According to r2SCAN+D4, triclinic In2P2S2Te3Se3 in P1 has a CBM effective mass of 0.66 m0.
At the TASK level, cubic LiYC (lithium yttrium carbide) in F-43m shows a CBM effective mass of 1.49 m0.
According to GGA-PBEsol, rhombohedral CdBe4S2Se3 in R3m has a CBM effective mass of 0.38 m0.
According to GGA-PBEsol, triclinic TlGaCl5F in P1 has a CBM effective mass of 0.44 m0.
At the rVV10 level, trigonal Zn2MnI6 (zinc manganese iodide) in P-31m shows a CBM effective mass of 0.62 m0.
At the LDA level, monoclinic Ge4S2SeTe in Cm (remark: doubtful: the gap is so narrow that the bands may be inverted) shows a CBM effective mass of 0.13 m0.
According to GGA-PBEsol, BeCd2Zn2S5 in Imm2 has a CBM effective mass of 0.18 m0.
According to r²SCAN, trigonal K2SiH6 in P-3m1 has a CBM effective mass of 0.44 m0.